First-principles data

formula, symmetry, case, measured, theory, remark, result
monoclinic Co3NiGe2Si2, "Pm, no. 6", on the lattice of Pt3NiGe2Si2, -, DFT (PBEsol), -, D(E) averaged from about 0.2 eV below to about 0.2 eV above EF 0.610 states/eV per atom
C14 Laves phase TiFe2, "P6_3/mmc, no. 194", +2% uniaxial strain along [11-20], -, EAM (force field), -, "ΔE vs. the undeformed cell 3.607 meV per atom; σ (uniaxial, tension positive) 4.252 GPa"
monoclinic ZnSiO3, "Cm, no. 8", -, -, DFT (PBEsol), doubtful, hole effective mass (harmonic mean over directions) 1.446 mₑ
cubic NiO, "Fm-3m, no. 225", "+1.5% biaxial strain in the (001) plane, other dimensions held", "unstrained NiO (rock salt, Fm-3m): ordered moment = 1.8 μB (for Ni, approximate)", LDA (VWN), not the ground state, D(E) averaged from about 0.2 eV below to about 0.2 eV above EF 0.985 states/eV per atom; mean Fermi speed 4.030 10⁵ m/s; maximum site-projected spin moment 0.000 μB